DFT results

At the GAM level, substitutional Mg on the Ca site (Mg$_{Ca}$) in CaNiCu$_{4}$ (P$\bar{6}$m2, hexagonal) (with 16.7% magnesium) shows a DOS near E$_{F}$ (about ±0.4 eV) of 0.420 states/eV per atom.
According to r2SCAN+rVV10+SOC, a neutral La vacancy in La2Ag3Cu2 (C2/m) (28-atom cell) has a DOS near E$_{F}$ (about ±0.4 eV) of 0.550 states/eV per atom.
At the HSE06+D3(BJ) level, PtV2S6 (C2/m) shows a theoretical electronic band gap of 0.00 eV.
According to DFT (PBEsol), a CeIrSb(010) slab (Pnma, orthorhombic) (4.5 Å thick) has a theoretical electronic band gap of 0.00 eV.
According to SG4, substitutional Sc on the Nb site (Sc$_{Nb}$) in MgNbPd$_{6}$ (P4/mmm, tetragonal) (site fraction 1/4) has a DOS near E$_{F}$ (about ±0.4 eV) of 0.667 states/eV per atom.
At the DFT (PBEsol) level, neutral antisite vanadium on the Cu sublattice in V$_{3}$Cu (Pm$\bar{3}$n, cubic) (32-atom cell, V-rich growth conditions) shows an E$_{f}$ of -0.36 eV.
At the HSE06 hybrid DFT level, LiIrF$_{6}$ (R$\bar{3}$, rhombohedral) shows a largest local spin magnetic moment μ$_{spin}$ of 1.390 Bohr magnetons.
At the r2SCAN meta-GGA level, Pd$_{12}$Ag$_{3}$Ga (P4/mmm, tetragonal) shows a unit-cell edge length a of 3.966 angstrom and a lattice constant c of 15.56 angstrom.
At the DFT (PBEsol) level, Sr2IrPtSn4 (Amm2) shows a volume of 24.0 Å^3/atom.
According to r2SCAN meta-GGA, a CaAu$_{2}$GaAl(100) slab (I$\bar{4}$m2, tetragonal) (8.3 Å thick) has a work function of 3.97 eV.
According to r2SCAN-L, a neutral Ru vacancy (V$_{Ru}$) (site 2 of 2) in Ti$_{5}$Ru$_{4}$Ga (P4/mmm, tetragonal) (40-atom cell, chemical potentials of the pure elements) (remark: doubtful: it includes the strain energy of another functional's geometry) has an E$_{f}$ of 2.22 eV.
According to DFT (PBEsol), Al replacing Si (Al_Si) (next to 1 Ir, 4 Ni and 4 Pd) in IrNi2PdSi2 (P4mm) (1 in every 8 substituted) has a ΔE$_{sub}$ of 0.62 eV.
According to HSEsol, a Ba$_{2}$MgBi$_{2}$(110) slab (Cmc2$_{1}$, orthorhombic) (19.2 Å thick) has a theoretical lowest direct band-gap energy E$_{dir}$ of 0.932 eV.
According to WC, a Sc$_{3}$NiC$_{4}$(100) slab (Immm, orthorhombic) (8.5 Å thick) has a work function of 3.34 eV.
At the DFT (PBEsol) level, substitutional Sc on the Nb site (Sc$_{Nb}$) in Nb$_{2}$Cr$_{3}$Fe (R$\bar{3}$m, rhombohedral) (site fraction 1/8) shows a ΔE$_{sub}$ of 0.09 eV.
At the MACE-MPA-0+D3(BJ) (machine-learned potential) level, Cu$_{2}$Bi$_{2}$O$_{2}$SSe (P4mm, tetragonal) shows a bulk modulus B$_{0}$ of 92 GPa.
According to DFT (PBEsol), KGdS$_{2}$ (R$\bar{3}$m, rhombohedral) has a unit-cell edge length a of 4.040 angstrom, a lattice constant c of 21.74 angstrom, a D$_{calc}$ of 4.223 g/cm3, a ⟨d$_{NN}$⟩ of 2.864 angstrom and a closest atom–atom distance of 2.762 angstrom. Measurements on KGdS2 (R-3m) find a = 4.075, c = 21.89 Å (α-NaFeO2 type, X-ray diffraction).
At the PET-OMAD-S (machine-learned potential) level, Hf$_{2}$Mo$_{3}$Ge$_{4}$ (P2$_{1}$/c, monoclinic) shows a volume of 16.2 Å^3/atom.
According to TM, a Ta$_{4}$Pt(100) slab (I4/m, tetragonal) (7.1 Å thick) has a theoretical electronic band gap of 0.00 eV.
According to r2SCAN+SOC, a neutral N vacancy (V$_{N}$) (site 3 of 6) in Hf$_{6}$ZrCN$_{6}$ (R3m, rhombohedral) (simulation box of 56 atoms) has a DOS near E$_{F}$ (about ±0.4 eV) of 0.283 states/eV per atom.
At the DFT-LDA level, Sc substituting for Ti in 1T-TiSe2 (P-3m1) (1 in 9) shows a DOS near E$_{F}$ (about ±0.4 eV) of 0.292 states/eV per atom.
According to rVV10, a 2D slab of GaSnTe (R$\bar{3}$m, rhombohedral) (1L) has a DOS near E$_{F}$ (about ±0.2 eV) of 0.136 states/eV per atom.
At the r2SCAN meta-GGA level, neutral interstitial N (N$_{i}$) in Ga$_{2}$Al$_{4}$N$_{5}$P (P3m1, trigonal) (36-atom cell, chemical potentials of the pure elements) shows an E$_{f}$ of -0.58 eV.
According to r2SCAN meta-GGA, RhCu5Al6 (Cmmm) has a ΔE$_{f}$ of -0.40 eV per atom.